Computed values

| crystal | space group | theory | result |
|---|---|---|---|
| Pt12In3Sb | P4/mmm | r²SCAN | EFG tensor eigenvalue V_zz for Sb 1.09 ×10²¹ V/m²; electric field gradient asymmetry η at the antimony nucleus 0.00; absolute value of the nuclear quadrupole coupling constant of antimony 14.3 MHz; highest Sb NQR frequency 4.28 MHz |
| La2IrIn | P4/mmm | r²SCAN | absolute value of the nuclear quadrupole coupling constant of indium 232 MHz; highest In NQR frequency 38.7 MHz |
| Li2Sn3Br8 | C2/m | r²SCAN+rVV10 shifted to the HSE06 gap | refractive index at 589 nm in a direction 42° from the a axis 2.24; refractive index along the b axis at 589 nm 2.27; principal index of refraction at λ = 589 nm with vibration direction 21° from c 2.28 |
| ZrRuIrAl | F-43m | r²SCAN | computed VBM–CBM gap 0.2 eV |
| RbSr2Cr2F11 | I4/mmm | r²SCAN+U | average QTAIM charge of Rb 0.94 e; average QTAIM charge of Sr 1.75 e; average QTAIM charge of Cr 2.03 e; average QTAIM charge of F -0.77 e |
| MnTa4Se8 | P63/mmc | r²SCAN | 3d-projected electron count per Mn site in the occupied bands 5.4; barycentre of the filled part of the Mn 3d band referenced to the Fermi energy -3.57 eV; 5d-projected electron count per Ta site in the occupied bands 4.0; barycentre of the filled part of the Ta 5d band referenced to the Fermi energy -2.92 eV; 4p-projected electron count per Se site in the occupied bands 4.4; barycentre of the filled part of the Se 4p band referenced to the Fermi energy -3.68 eV |
| Cs2AmO2F4 | C2/m | HSE06 | computed minimum direct band gap 3.74 eV |
| Ag2FeSnS4 | I-42m | r²SCAN | Curie-Weiss temperature θ_CW -71 K |
| C22H26Br2N2O2 | P-1 | r²SCAN+rVV10 | Pugh ratio (K/G) 2.02; longitudinal wave velocity 3.60 km/s; transverse sound velocity 1.96 km/s; mean sound speed 2.19 km/s; T_Debye 310 K; minimal lattice thermal conductivity (k_min) 0.95 W/m·K |
| LaAg2Si2 | P4/nmm | r²SCAN | EFG tensor eigenvalue V_zz for La 4.07 ×10²¹ V/m²; electric field gradient asymmetry η at the lanthanum nucleus 0.00; absolute value of the nuclear quadrupole coupling constant of lanthanum 20.3 MHz; highest La NQR frequency 4.35 MHz |
| BaSrPdPt | Amm2 | r²SCAN | average QTAIM charge of Ba 1.15 e; average QTAIM charge of Sr 1.34 e; average QTAIM charge of Pd -1.07 e; average QTAIM charge of Pt -1.43 e |
| Ca3Zn6Ga5 | Pmmn | r²SCAN | mean atomic volume 18 Å^3/atom |
| Sr3PtZn | P21/m | r²SCAN | ε_2 at 3 eV excluding the intraband (Drude) term 6.8; ε_2 at 5 eV excluding the intraband (Drude) term 2.8 |
| KSbBr4 | C2/c | r²SCAN+rVV10 shifted to the HSE06 gap | refractive index at 589 nm in a direction 5° from the a axis 2.14; refractive index along the b axis at 589 nm 2.16; refractive index at 589 nm for light polarized nearly perpendicular to the ab plane 2.19 |
| Na3Tl3PbCl8 | R-3m | r²SCAN+rVV10 | mean atomic volume 28 Å^3/atom |
| Ag2GeS3 | Cc | r²SCAN | 4d-projected electron count per Ag site in the occupied bands 9.8; band center ε_4d − E_VBM of occupied Ag states -3.13 eV; 4s-projected electron count per Ge site in the occupied bands 1.2; band center ε_4s − E_VBM of occupied Ge states -10.55 eV; 4p-projected electron count per Ge site in the occupied bands 2.2; 3p-projected electron count per S site in the occupied bands 4.7 |